Simulation summary

gas-phase electron-impact dissociative ionization e + MoO2F → MoOF⁺ + O + 2e
functional: CCSD(T)//ωB97X-D3(BJ)
remark: not checked against measurements; some of this molecule's thresholds have a large triples correction
0 K thermochemical threshold energy: 14.87 eV

dissociative electron ionisation of an isolated SnF2(NH2)2 molecule into SnF2(NH2)⁺, neutral NH2 and 2 outgoing electrons
functional: r²SCAN-D4//ωB97X-D3(BJ)
remark: not checked against measurements; a structure keeps a stray imaginary mode
0 K thermochemical threshold energy: 11.70 eV